Simulation summary

[HSE06-D3(BJ)//r2SCAN+rVV10] amorphous Si3N4 film surface with NH2 and NH site densities of 4.3 and 4.3 nm⁻², respectively, MoCl5 adsorbed on a full inhibitor layer of trichloro(propyl)silane (bound by Si(nPr)Cl3 + H* → SiC3H7Cl2* + HCl; 2.6 per nm²), 1.16 nm² supercell (remark: not checked against measurements; its electronic state is in doubt; one patch of a glass that a learned potential made; the slab has a lower form): non-dissociative adsorption energy (negative if bound) = -0.71 eV
[LC-ωPBE-D3(BJ)/SMD//B3LYP-D4] aqueous cleavage of the Ge-O bond of Ge(OH)3-OSiH3 (a cluster model of SiGe's oxide) by H2O2 (keeping its O-O bond), 3 extra explicit H2O, [etchant] = 1 M, associative pathway (remark: this method missed its lab check; the change with temperature is unreliable): log10(k_Eyring/s⁻¹) per bond at 80 °C with 1 mol/L etchant = -0.2
[r2SCAN+rVV10] clean W(110) surface, N atom (in C8H24N4Ta; bonded to 2 C and Ta) of reacted Ta(NMe2)5 (split into C8H24N4Ta (on W) and C2H6N (on W)), at a coverage of 0.88/nm² (remark: other products may be lower): minimum N–C bond length = 1.44 Å, maximum N–C bond length = 1.45 Å, bonded N–Ta distance = 2.05 Å, z − z(top heavy atom of the adsorbate-free surface) = 4.1 Å
[B2GP-PLYP-D3(BJ)//ωB97X-D3(BJ)] gas-phase ion-pair dissociation e⁻ + SeHI → SeI⁺ + H⁻ + e⁻ (remark: not checked against measurements): thermodynamic threshold (T = 0 K) = 11.04 eV
[rev-vdW-DF2] CHC(C)O* → CC(C)O* + H* on Mo(321): carbon-hydrogen distance in the activated complex (bond being broken) = 1.64 Å, absolute value of the transition-state imaginary frequency, frozen slab = 1002 cm⁻¹, net charge on the adsorbate at the saddle point (Bader partitioning) = -2.45 e, ZPVE correction to the forward barrier height = -0.17 eV
[ωB97M-V//r2SCAN+rVV10] amorphous HfO2 surface with an F coverage of 6.7 nm⁻², reaction HfH2* + F* + H2(g) → HfH3* + HF(g) at a top Hf atom (originally bonded to 5 F and 1 O), 1.19 nm² surface cell (remark: not checked against measurements; one patch of a glass that a learned potential made; the surface is metastable, as it has a lower form): ligand-uptake reaction energy = 2.04 eV
[rev-vdW-DF2] P_S defect in a free-standing 1T-HfS2 monolayer (remark: a carrier spreads over the cell; one charge is never the lowest in HSE06 (negative U); such values missed their lab check): (+/0) charge transition level above the VBM = 0.12 eV, (+/0) charge transition level below the CBM = 1.10 eV, vacuum-referenced (+1/0) charge transition level = -6.40 eV, (0/-) charge transition level above the VBM = 0.29 eV, (0/-) charge transition level below the CBM = 0.93 eV, vacuum-referenced (0/-1) charge transition level = -6.23 eV
[rev-vdW-DF2] H-covered Si(110), band of the Ge-H stretch of GeH bonded to Ge and two Si (2 modes per cell) at the reacting site before the step H* + H* → H2(g) (at two bonded surface atoms (Ge-H and Ge-H)), 1.3 nm² cell: average length of the stretching bonds = 1.555 Å
[HSE06-D3(BJ)//r2SCAN+rVV10] GaF3(01-12) at its fivefold site, reaction Ga* + 3 F* + 2 SiI4(g) → Ga vacancy + GaFI2(g) + 2 SiFI3(g) at a top Ga atom (originally bonded to 5 F), 2.01 nm² surface cell (remark: r2SCAN+rVV10 missed its lab check on which materials etch): energy of the overall reaction per atom removed = 2.09 eV
[LAK on r2SCAN geometries] amorphous In-Zn-O with In:Zn = 1:5, O atom (bonded to 1 In and 3 Zn; 3.88 Å from the defect) at interstitial H (charge +1; as a hydroxyl; nearest metals Zn at 2.4 Å, Zn at 2.4 Å, Zn at 2.6 Å, Zn at 2.7 Å and Zn at 2.7 Å) (remark: such values missed their lab check; a learned potential made the glass): electric quadrupole coupling constant C_Q of the O-17 nucleus = -2.74 MHz
[r2SCAN+rVV10] polar orthorhombic (Pca21) Hf0.5Zr0.5O2 with Ca on 3.12% of the cation sites and compensating vacancies on 1.56% of the O sites, (001) film at +1% biaxial strain, one quasi-random Zr16Hf15CaO63 cell, uniform polarization reversal through the tetragonal structure (remark: the tetragonal structure is no minimum here, so the path may pass by others): VTS per cation = 34.23 Å^3, theoretical band gap (at the transition state) = 4.30 eV
[rev-vdW-DF2//r2SCAN+rVV10] H2S adsorbate on α-quartz SiO2(0001) with 9.7 F atoms nm⁻², 0.70 intact molecules per nm² (remark: not checked against measurements): energy of adsorption, negative when adsorption is favorable = -0.17 eV
[rev-vdW-DF2//r2SCAN+rVV10] amorphous Al2O3 surface with an OH density of 7.2 nm⁻², trimethylgallium adsorbed on a full inhibitor layer of (dimethylamino)trimethylsilane (bound by SiMe3(NMe2) + H* → SiC3H9* + C2H7N; 2.7 per nm²), 1.11 nm² supercell (remark: not checked against measurements; one patch of a glass that a learned potential made; the slab has a lower form): non-dissociative adsorption energy (negative if bound) = -0.54 eV
[ωB97M-V//ωB97X-D3(BJ)] gas-phase reaction Hf(CH3)2Cp2 + SiH(OSiH3)3 → Hf(Si(OSiH3)3)(CH3)Cp2 + CH4, second reactant: a molecular model of a hydride; surface modeled: silica (remark: not checked against measurements): ΔH_rxn at 298 K = -33.9 kJ/mol, ΔG_rxn (100 °C, 1 bar) = -15.8 kJ/mol, ΔG_rxn (200 °C, 1 bar) = -10.0 kJ/mol, ΔG_rxn (300 °C, 1 bar) = -4.0 kJ/mol, ΔG_rxn (400 °C, 1 bar) = 2.2 kJ/mol
[TASK on r2SCAN geometries] SiGe (F-43m) with Al on 0.926% of the Ge sites (2.2×10²⁰ cm⁻³), ordered alloy, periodic array of neutral dopants, at the undoped r2SCAN lattice, no spin-orbit coupling (remark: the same calculation in HSE06 missed its lab check): theoretical change in Eg on adding as many holes to the undoped host in jellium = 0.005 eV, optical mass m_opt with the acceptors replaced by host atoms and jellium at the same hole count = 0.264 mₑ, unscreened plasma energy of the undoped host at the same hole concentration with a jellium background = 1.06 eV
[LDA] wurtzite AlN with B on 25% of the cation sites, stress-free, one quasi-random Al36B12N48 cell, single domain (remark: not checked against measurements): piezoelectric constant e33 = 1.16 C/m2, piezoelectric constant e31 = -0.93 C/m2, piezoelectric constant e15 = -0.25 C/m2, effective piezoelectric stress coefficient e31,f of a clamped film = -1.29 C/m2
[r2SCAN on PBEsol geometries] AlRh [#221], Al randomly substituted for Rh, 12% of Rh sites, equivalent to 6.1 per 100 total lattice sites: electronic density of states at the Fermi energy, N(EF) = 0.36 states/(eV atom)
[transition-state theory on r2SCAN+rVV10] amorphous Ga2O3, one H2 molecule, at one cell's bottleneck, in a ring of 4 Ga and 4 O atoms, centred 1.56 Å from the nearest atom of the undisturbed glass, closest contact H to O 1.94 Å (remark: not checked against measurements; a learned potential made the glass; for the intact gas, which may also react with the glass; uncertain by an order of magnitude or more; a real film may be far more permeable): decimal logarithm of the permeability P (mol m⁻¹ s⁻¹ Pa⁻¹) of that simulation cell in the dilute-gas limit at 25 °C = -46.7, decimal logarithm of the permeability P (mol m⁻¹ s⁻¹ Pa⁻¹) of that simulation cell in the dilute-gas limit at 200 °C = -34.4, decimal logarithm of the permeability P (mol m⁻¹ s⁻¹ Pa⁻¹) of that simulation cell in the dilute-gas limit at 400 °C = -28.2
[RPBE//rev-vdW-DF2] the reaction SiCl4* → SiCl3* + Cl* on Si-terminated HfSi(210) (axes b < c < a) (remark: the saddle is mainly another motion than the bond's breaking): ETS relative to the gas-phase reactant = 0.64 eV
[r2SCAN ΔSCF on HSE06 geometries] polar-oriented GaN with SiO2 overlayers, Si atom (bonded to 3 O at 1.56 to 1.63 Å and 1 N at 1.78 Å; 4.2 Å from the defect's centre; 1.0 Å into the amorphous SiO2 from the interface at the N face (000-1) of GaN) at interstitial H (charge -1; 3.7 Å into the amorphous SiO2 from the interface at the N face (000-1) of GaN) in a stack (remark: atoms' shifts narrowly missed their lab check; one small model of the interface; the frozen core made Si's shifts 12% too large in test molecules): defect-induced shift in the Si 2p binding energy of the same atom = -0.50 eV
[r²SCAN] ZrO2 with the monoclinic P21/c structure and 6.25% cationic substitution by Si, epitaxial constraint: polar phase (111), biaxial strain +1%, orientation of lowest energy for this phase, 1 SQS, Zr30Si2O64 (remark: not checked against measurements; the monoclinic phase is strongly distorted): orientationally averaged static dielectric constant, clamped cell = 29.9, out-of-plane static dielectric constant at constant strain, long axis about 55° and twofold axis about 55° off the film normal, the normal lying in its acute angle = 22.9, average high-frequency dielectric constant ε∞ = 4.73, lowest eigenvalue of the clamped static dielectric tensor = 18.7, intermediate principal static κ at fixed strain = 26.6, maximum principal value of the clamped static dielectric tensor (constant strain) = 44.4
[DD-r2SCAN] wurtzite GaN [P63mc], interstitial Ir, net spin 1 μB at charge 0 and 0 μB at charge -1: mass-weighted atomic displacement between the relaxed 0 and -1 charge states = 1.89 amu^½ Å, max. atomic displacement, 0/-1 = 0.16 Å
[ωB97M-V//ωB97X-D3(BJ)] gas-phase electron-impact dissociative ionization e + BiOF → BiF⁺ + O + 2e (remark: not checked against measurements): thermodynamic threshold (T = 0 K) = 11.81 eV
[r²SCAN] SnO2 (P42/mnm) doped on the Sn site at an atomic ratio Bi/(Bi+Sn) of 4.17% (1.1×10²¹ cm⁻³), non-SOC calculation, ordered array of neutral impurities, host at its undoped r2SCAN lattice constants (remark: not checked against measurements; its carriers are neither clearly free nor bound): theoretical average position of the spin-majority impurity-derived gap band with respect to the valence band top = 1.41 eV, theoretical E_min − E_VBM for the majority-spin impurity band in the gap = 1.00 eV, theoretical highest energy of the dopant-induced gap band in the majority spin channel with respect to the VBM = 1.51 eV, filling fraction of the dopant-induced majority-spin band in the gap = 94 %, projection of the spin-up (majority) in-gap impurity band onto the Bi atom = 30 %, proportion of the impurity-induced majority-spin gap states on the bismuth atom's nearest neighbours = 47 %
[HSE] Ga [#63], relaxed using the r2SCAN functional, a the shortest axis and b the longest (remark: the lattice has imaginary phonons at 295 K in one or more functionals): average carrier speed at the Fermi level = 17.9 ×10⁵ m/s
[non-spin-polarized r2SCAN+rVV10//rev-vdW-DF2] Hf(NH3)Cl2* dissociation into HfCl2* and NH3* on the HfN(100) surface (remark: the same calculation in rev-vdW-DF2 missed its lab check; these minima needn't be the lowest): forward barrier height from the neighboring reactant-side minimum to the saddle point = 0.910 eV, intrinsic reverse barrier from the local minimum adjoining the transition state on the product side = 0.436 eV
[r2SCAN+rVV10//rev-vdW-DF2] elementary step CH2CHCHCH* + O* → CH2CHCHC* + OH* on Ru(10-11) (remark: not checked against measurements): reaction energy for separately adsorbed reactants and products = -0.15 eV
[r²SCAN] amorphous In-Ga-Zn oxide (In:Ga:Zn = 4:1:1), In atom (bonded to 5 O; to 4 O without the defect; 3.90 Å from the defect) at an O vacancy holding one H (charge +1; as H on metal; the missing O was bonded to 4 In; nearest metals In at 2.0 Å, In at 2.1 Å, In at 2.2 Å, In at 2.8 Å and In at 3.7 Å) (remark: not checked against measurements; a learned potential made the glass; without the cell's charged background, about 0.2 eV higher per unit of positive charge; with the core hole its sign may differ): initial-state chemical shift of the In 1s binding energy from its mean in the defect-free film = 0.51 eV, In 1s binding energy shift in the initial-state approximation, relative to the same atom without the defect = -0.18 eV
[harmonic transition-state theory on RPBE//rev-vdW-DF2] decomposition of chemisorbed or physisorbed Ti(NH3)I3 to surface-bound Ti(NH3)I2 and I on N/Ti-terminated TiN(100): log10 of the rate constant of the forward reaction in s⁻¹ at 200 °C = 8.8, log10 of the rate constant of the forward reaction in s⁻¹ at 300 °C = 9.6, log10 of the rate constant of the forward reaction in s⁻¹ at 400 °C = 10.2, log10 of the reverse reaction rate per site in s⁻¹ at unit coverages and 300 °C = 10.3
[ωB97M-V/SMD//B3LYP-D4 with no outer waters and a literature proton hydration energy] ionization equilibrium [VO2F(OH)]⁻ ⇌ H⁺ + [VO3F]²⁻ in water (remark: this method missed its lab check; the method's mean absolute error on like measurements is 4.1 log units): pK_a at 25 °C = 12.5, standard reaction Gibbs energy at 25 °C = 71.4 kJ/mol
[HSE06 on r2SCAN+rVV10 geometries] freestanding ZrO2 membrane with (-101) faces and 8 cation layers, derived from the monoclinic P21/c polymorph, substitutional NH on O sites, 3 per side per 35 Å² cell (remark: not checked against measurements; sensitive to the arrangement of H; the k-mesh can miss a band edge): electron affinity measured from the bulk EC to the mean of the two surface vacuum levels = 0.89 eV
[r2SCAN-D4//ωB97X-D3(BJ)] gas-phase dissociative electron attachment e⁻ + TaF5(SMe2) → TaF4(SMe2) + F⁻ (remark: not checked against measurements): thermodynamic threshold (T = 0 K) = 3.04 eV